Simulation summary

Compound & Space group & Method & Mean distance from Sn to its 8 nearest neighbours [Å] \\
\hline
zirconium tin telluride (ZrSnTe$_{4}$) & C2/m & rVV10 & 3.278 \\